According to DFT (LDA), ordered InP₀.₅As₀.₅ (space group P-4m2, #115) ((100) biaxial strain, ε = -2%) has a softest optical mode frequency at q = 0 (negative if unstable) of 52.84 cm⁻¹.
According to PBE+D3(BJ), tetragonal BiOCl (at 8 gigapascals) has a softest optical mode frequency at q = 0 (negative if unstable) of 81.10 cm⁻¹.
At the MACE-MPA-0 (machine-learned potential) level, PtGeSeTe (space group R3m, #160) shows a softest optical mode frequency at q = 0 (negative if unstable) of 38.12 cm⁻¹.
At the Tersoff (force field) level, GeSi₅ (space group I-4m2, #119) ((001) biaxial strain, ε = -0.75%) shows a softest optical mode frequency at q = 0 (negative if unstable) of 167.6 cm⁻¹.
According to DFT-PBEsol, wurtzite ZnSe (space group P6₃mc, #186) ((0001) biaxial strain, ε = +1.5%) has a softest optical mode frequency at q = 0 (negative if unstable) of 50.54 cm⁻¹.
At the PET-OMat-S (machine-learned potential) level, Ca2FeTaO6 (space group I4/m) (remark: not the ground state) shows a softest optical mode frequency at q = 0 (negative if unstable) of -124.2 cm⁻¹.
At the DFT-PBEsol level, BiScO₂Se (space group I4mm, #107) shows a softest optical mode frequency at q = 0 (negative if unstable) of 53.57 cm⁻¹.
At the DFT-PBEsol level, Pb₂CGe (space group P3m1, #156) shows a softest optical mode frequency at q = 0 (negative if unstable) of 17.61 cm⁻¹.
According to PET-OMat-S (machine-learned potential), A15 OsMo₃ (biaxially strained by +2.4% in the (001) plane, cell otherwise fixed) has a softest optical mode frequency at q = 0 (negative if unstable) of 98.42 cm⁻¹.
According to DFT-PBEsol, CaF₂ (space group Fm-3m, #225) (shear strain of +4.5% between the [001] and [110] directions) has a softest optical mode frequency at q = 0 (negative if unstable) of 228.6 cm⁻¹, a mean clamped-ion dielectric constant of 2.316 and a mean long-wavelength refractive index of 1.522. Measurements on unstrained CaF2 (Fm-3m) find a refractive index of 1.434 (average index). Measurements on unstrained CaF2 (fluorite, Fm-3m) find an electronic permittivity of 2.045.
At the MACE-MPA-0+D3(BJ) (machine-learned potential) level, TiSiN₂O (space group Cc, #9) ((001) biaxial strain, ε = +1.2%) (remark: doubtful: it relaxed to a cell whose proportions differ from the given one's by over 8%) shows a softest optical mode frequency at q = 0 (negative if unstable) of 122.1 cm⁻¹.
At the DFT-r2SCAN level, wurtzite InAs shows a softest optical mode frequency at q = 0 (negative if unstable) of 40.21 cm⁻¹.
At the DFT-PBE level, Al₂RhRu (space group P4/mmm, #123) (-1% strain applied along the [110] axis) shows a softest optical mode frequency at q = 0 (negative if unstable) of 135.6 cm⁻¹.
At the PET-MAD-S 1.6 (machine-learned potential) level, hafnon (HfSiO₄) (uniaxial strain ∥ [100]: +3.6%, transverse dimensions constant) shows a softest optical mode frequency at q = 0 (negative if unstable) of 143.5 cm⁻¹.
According to PET-OMat-S (machine-learned potential), Ti₂HfN₃ (space group P-3m1, #164) has a softest optical mode frequency at q = 0 (negative if unstable) of 127.7 cm⁻¹.
According to PET-OMat-S (machine-learned potential), SnSi₅Ge₆ (space group P3m1, #156) has a softest optical mode frequency at q = 0 (negative if unstable) of 33.63 cm⁻¹.
At the rev-vdW-DF2 level, WS₂ (space group P6₃/mmc, #194) (with the lattice vectors of WSe₂) shows a softest optical mode frequency at q = 0 (negative if unstable) of 13.82 cm⁻¹.
According to PW91, wurtzite Si₀.₅Ge₀.₅ (-1.5% strain applied along the [11-20] axis) has a softest optical mode frequency at q = 0 (negative if unstable) of 69.43 cm⁻¹.
At the MACE-MPA-0 (machine-learned potential) level, NiCo₃Fe₄ (space group P4/mmm, #123) shows a softest optical mode frequency at q = 0 (negative if unstable) of 129.4 cm⁻¹.
At the DFT-PBEsol level, Al₃ScO₆ (space group R3, #146) (+3.6% strain applied along the [0001] axis) shows a softest optical mode frequency at q = 0 (negative if unstable) of 231.3 cm⁻¹.
According to PET-OMat-S (machine-learned potential), Pt₂PdTe₃ (space group Cmc2₁, #36) has a softest optical mode frequency at q = 0 (negative if unstable) of 25.65 cm⁻¹.
At the PET-OMat-S (machine-learned potential) level, TaNb₂VO₈ (space group Cmm2, #35) shows a softest optical mode frequency at q = 0 (negative if unstable) of 88.03 cm⁻¹.
At the PET-OMat-S (machine-learned potential) level, CdAu (space group P6₃/mmc, #194) shows a softest optical mode frequency at q = 0 (negative if unstable) of 73.03 cm⁻¹.
According to PBE+D3(BJ), PbHfN2 (space group P3m1) has a softest optical mode frequency at q = 0 (negative if unstable) of 51.87 cm⁻¹.